Simulation summary

We ran GGA-PBEsol on Zn2Mg2S3Te [Amm2, #38] (at 1 GPa) (remark: without LO-TO splitting) and found that its highest phonon wavenumber at q = 0 (without LO–TO splitting) is 392 cm-1.

We ran PET-OMAD-S (machine-learned potential) on nickel monoaluminide (NiAl) [Pmmn, #59] (remark: without LO-TO splitting) and found that its highest phonon wavenumber at q = 0 (without LO–TO splitting) is 359 cm-1.